Simulation summary

CuTiGe (Pnma) by r2SCAN meta-GGA → lattice constant a 6.265 Å, lattice constant b 3.798 Å, lattice constant c 7.247 Å
Fe2 Pd1 Pt1 (P2/m), substitutional Ga impurity at the Fe site (site 1 of 3), on 1 of 16 sublattice sites by GGA-PBEsol → lattice constant a 5.385 Å, lattice constant b 2.692 Å, lattice constant c 7.859 Å, mean distance from the doped site to its 12 nearest neighbours 2.691 Å, change in volume per atom 0.519 %
Ca1 S4 Sb2 (P1) by GGA-PBEsol → lattice constant a 7.443 Å, lattice constant b 7.461 Å, lattice constant c 7.596 Å
beta-NaFeO2-type zinc germanium dinitride, substitutional W impurity at the Zn site, on 1 of 8 sublattice sites by GGA-PBEsol → lattice constant a 5.497 Å, lattice constant b 6.456 Å, lattice constant c 5.205 Å, mean distance from the doped site to its 4 nearest neighbours 2.044 Å, change in volume per atom 2.030 %
Al7 As3 P3 Sb1 (Imm2) by r2SCAN meta-GGA → lattice constant a 4.004 Å, lattice constant b 4.004 Å, lattice constant c 39.61 Å
Pt4 S4 Se3 Te1 (Pm) by r2SCAN+D3(BJ) → lattice constant a 6.378 Å, lattice constant b 3.683 Å, lattice constant c 10.23 Å
thortveitite-type scandium pyrosilicate, substitutional Nb impurity at the Sc site, on 1 of 6 sublattice sites by r2SCAN meta-GGA → lattice constant a 6.531 Å, lattice constant b 8.567 Å, lattice constant c 4.670 Å, mean distance from the doped site to its 6 nearest neighbours 2.162 Å, change in volume per atom 0.750 %
GeSi7 (Pmn21), P substituting for Ge, 1 in 4 by r2SCAN meta-GGA → lattice constant a 3.868 Å, lattice constant b 15.40 Å, lattice constant c 5.413 Å, mean distance from the doped site to its 4 nearest neighbours 2.330 Å, change in volume per atom -1.171 %
Cu9 Mg1 Sn2 (R-3m) by r2SCAN meta-GGA (remark: doubtful: the k-mesh, or the interpolation on it, may be too coarse) → lattice constant a 4.979 Å, lattice constant c 23.92 Å
Al5 Ga2 N7 (C2/m), substitutional O impurity at the N site (next to 5 Al and 1 Ga), doped with 3.57% oxygen by r2SCAN meta-GGA → lattice constant a 9.185 Å, lattice constant b 4.095 Å, lattice constant c 6.515 Å, mean distance from the doped site to its 6 nearest neighbours 2.119 Å, change in volume per atom 1.079 %
C3 Ta5 Ti1 (R3), substitutional Mo impurity at the Ta site (site 2 of 3), on 1 of 20 sublattice sites by r2SCAN meta-GGA → lattice constant a 5.360 Å, lattice constant c 14.77 Å, mean distance from the doped site to its 3 nearest neighbours 2.149 Å, change in volume per atom -0.473 %
O4 Rh1 Sb1 (I41md) by r2SCAN meta-GGA → lattice constant a 6.553 Å, lattice constant c 6.245 Å
Ag1 F5 Mg2 (Cmcm), substitutional Cl impurity at the F site (site 3 of 3), on 1 of 30 sublattice sites by HSE06 hybrid DFT → lattice constant a 3.895 Å, lattice constant b 10.38 Å, lattice constant c 10.28 Å, mean distance from the doped site to its 2 nearest neighbours 2.443 Å, change in volume per atom 2.340 %
Au3 Ni1 (P4/mmm) by r2SCAN meta-GGA → lattice constant a 2.926 Å, lattice constant c 7.348 Å
Ba2TiO4 (dibarium titanate) (P21/c), substitutional In impurity at the Ti site, on 1 of 4 sublattice sites by r2SCAN meta-GGA → lattice constant a 6.192 Å, lattice constant b 7.745 Å, lattice constant c 12.00 Å, mean distance from the doped site to its 4 nearest neighbours 2.056 Å, change in volume per atom 2.590 %
Cu2 Ge1 Te4 Zn1 (I-42m), substitutional Mn impurity at the Ge site, on 1 of 4 sublattice sites by r2SCAN meta-GGA → lattice constant a 6.025 Å, lattice constant c 11.98 Å, mean distance from the doped site to its 4 nearest neighbours 2.661 Å, change in volume per atom -0.146 %